First-principles data

PBEsol+D3(BJ) run on Lu2NBi [P4/nmm] finished: theoretical energy gap = 0.00 eV
PBEsol+SOC run on CuCoIrW [F-43m] finished: theoretical energy gap = 0.00 eV
HSE06 run on NiAs-type TiTe [P63/mmc], at 3 GPa finished: theoretical energy gap = 0.00 eV
HSE06 run on Ni3Mo [P63/mmc] finished: theoretical energy gap = 0.00 eV
r2SCAN run on Rh2MnLu [Pmmm] finished: theoretical energy gap = 0.00 eV
BEEF-vdW run on V2SnTe4 [C2/m] finished: theoretical energy gap = 0.00 eV
HSE06 run on Nb2La2SrO9 [I4/mmm] finished: theoretical energy gap = 3.00 eV
WC run on Sc2TlRbSe4 [P-6m2] finished: theoretical energy gap = 1.08 eV